Experiment gives SnO2 (P42/mnm) an electron affinity of 4.8 eV. At the PBEsol level, alpha-PbO2-type SnO<sub>2</sub>(1 0 0) surface (Pbcn) (4.7 Å film) shows a CBM depth below vacuum of 6.52 eV.